| compound | space group | theory | bulk modulus K [GPa] |
|---|---|---|---|
| ZnAl₄As₄Se | No. 160 | r2SCAN+rVV10 | 75 |